Computed values

- ScHf<sub>4</sub>N<sub>4</sub> in I4/m, no. 87, neutral V<sub>Sc</sub> defect, 36 atoms per supercell, pure elements as reference: optPBE-vdW (remark: doubtful: it includes the strain energy of another functional's geometry) formation enthalpy 2.43 eV
- SrCaSi<sub>4</sub>(100) in I-4m2, no. 119, 8.6 Å thick film: HSE03+SOC N(E) within ~0.2 eV of E<sub>F</sub> 0.297 states/eV per atom
- SrPtPoO<sub>6</sub> in P312, no. 149: HISS calculated minimum direct band gap 3.688 eV
- double perovskite cesium sodium yttrium chloride: LDA Hill-averaged shear modulus G<sub>H</sub> 14.61 GPa, Young's modulus E in the Hill approximation 37.44 GPa, elastic stiffness c11 59.62 GPa, elastic stiffness c12 12.92 GPa, elastic stiffness c44 10.58 GPa, polycrystalline Poisson's ratio ν (Hill average) 0.281
- Mg<sub>2</sub>La<sub>3</sub>Pt<sub>2</sub>AuIn(010) in Amm2, no. 38, 6.6 Å thick film: HISS calculated VBM–CBM gap 0.00 eV
- Y<sub>6</sub>P<sub>2</sub>SbAs<sub>3</sub> in Cm, no. 8: r2SCAN N(E) within ~0.4 eV of E<sub>F</sub> 0.111 states/eV per atom, energy of mixing ΔE<sub>mix</sub> (reference states: Y<sub>3</sub>PSb<sub>2</sub> and Y<sub>3</sub>PAs<sub>2</sub>, both in space group P-3m1) 12.59 meV/atom
- Hf<sub>6</sub>C in P-31m, no. 162: r2SCAN lattice constant a 5.597 Å, c lattice constant 5.201 Å
- Ca<sub>6</sub>TiO<sub>8</sub> in Fm-3m, no. 225, N<sub>O</sub> defect (5-fold site), doped with 12.5% nitrogen: B3LYP (remark: doubtful: the cells may be in different spin or electronic states, so their differences needn't come from the stated change) calculated width of the largest electronic gap close to E<sub>F</sub> 1.887 eV, calculated energy gap between occupied and unoccupied states 1.887 eV, largest local spin magnetic moment μ<sub>spin</sub> 0.516 μB